compound, space group, case, method, computed E_g (direct) [eV]
K3HCl2, #164, on the lattice of Rb3HCl2, HSE06, 4.719